tetragonal IrRhScSi2 (space group I-4m2, #119) by PBEsol + spin-orbit coupling => electron-phonon coupling strength 0.32, proportion of the total e-ph coupling strength λ carried by the three lowest-lying branches 32 %, superconducting critical temperature T<sub>c</sub> 0.00 K, anisotropic superconducting transition temperature 0.00 K, renormalized Sommerfeld coefficient γ<sub>0</sub>(1 + λ<sub>ep</sub>) 6.7 mJ/(K² mol of formula units), N(E<sub>F</sub>) for both spins 0.43 per eV per atom